Calculated properties

DFT-PBEsol predicts that HgCdSTe (space group P3m1, #156) has a volume of 29.4 Å³/atom.
DFT-r2SCAN gives Ba3ZrTi2O9 (space group P4/mmm) (+4.5% shear strain between [110] and [001]) a mean distance to the nearest neighbour of 2.160 Å, a shortest distance from Zr to its first shell of neighbours of 2.042 Å and a longest distance from Zr to its first shell of neighbours of 2.154 Å.
PBE+U gives Gd2Lu3Si3 (space group P63/mcm, #193) a largest spin moment on one atom of 6.990 μB.
r2SCAN+rVV10 predicts that MgNiO2 (space group C2/m) (-0.75% biaxial strain in the (001) plane) has a net magnetic moment of 0.50 μB/atom.
r2SCAN+D3(BJ) predicts that phosphorus pentafluoride (space group P63/mmc, #194) (remark: doubtful) has a volume of 12.4 Å³/atom.
PET-MAD-S 1.6+D3(BJ) (machine-learned potential) predicts that Sn4Se3S5 (space group Cm) (+0.75% biaxial strain in the (001) plane) has a volume of 24.3 Å³/atom.
rigid-ion Morse (force field) predicts that Mg2GeSiO6 (space group R3) (+1% biaxial strain in the (0001) plane) has an energy relative to the unstrained cell of 2.882 meV/atom and a mean in-plane stress, positive in tension of 4.736 GPa.
DFT-r2SCAN gives W3Ge2Si4 (space group Cm) (at 4 GPa) a volume of 13.7 Å³/atom.
PBE+U gives Sn3NiEu5 (space group P63/mcm, #193) a formation energy of -0.43 eV/atom.
rev-vdW-DF2 gives MnBiTe3 (space group C2/m) (+4.5% shear strain between [001] and [010]) a calculated band gap of 0.00 eV.
SCAN gives Pt6TiSi2 (space group P-6) a density of states within about 0.2 eV of the Fermi level of 0.202 states/eV per atom.
DFT (LDA) predicts that B5P3As2 (space group R3m, #160) ((0001) plane strained biaxially by +3%) has a mean electron effective mass of 0.35 m_e.
DFT-PBE predicts that ordered Hf0.75Zr0.25Se2 (space group P-42m, #111) has a lowest optical phonon at the zone centre (negative if imaginary) of -28.72 cm⁻¹.
DFT-PBEsol gives Sr3O2S (space group P-3m1) a static dielectric constant of 18.5.
PET-OMAD-S (machine-learned potential) predicts that AlLiPBr (space group R3m, #160) has a volume of 23.5 Å³/atom.
DFT-PBEsol gives Al2ScYN4 (space group R-3m, #166) (remark: without LO-TO splitting) a highest zone-center phonon frequency of 709 cm-1.